DFT results

harmonic transition-state theory on rev-vdW-DF2 run on reaction Ta(NH3)Cp(CO)3* → TaCp(CO)3* + NH3* on N-terminated ε-TaN(10-11) (remark: this method missed its lab check on barriers) finished: log10 of the forward rate coefficient in s⁻¹ at 200 °C = 10.5, log10 of the forward rate coefficient in s⁻¹ at 300 °C = 11.3, log10 of the forward rate coefficient in s⁻¹ at 400 °C = 11.9, log10 of the reverse reaction rate per site in s⁻¹ at unit coverages and 300 °C = -3.2
r²SCAN run on gallium nitride, B-for-Ga substitution next to a N self-interstitial (B_Ga–N_i), charge +3, Cs symmetry, local vibrational mode: the 6th highest of 13 (remark: may lie within the host's longitudinal optical band) finished: proportion of the vibrational mode's kinetic energy localised on the nitrogen of the defect = 0.54, fraction of the mode's kinetic energy on one N atom 1.45 Å from the defect B atom = 0.17, fraction of the mode's kinetic energy on one N atom 1.46 Å from the defect B atom = 0.09, kinetic energy distribution (KED) fraction of the mode for N at 1.32 Å from the defect N (higher-share atom of 2) = 0.05, fraction of the mode's kinetic energy on an N atom 1.32 Å from the defect N (smaller fraction of 2 such atoms) = 0.05, proportion of the vibrational mode's kinetic energy localised on the boron of the defect = 0.02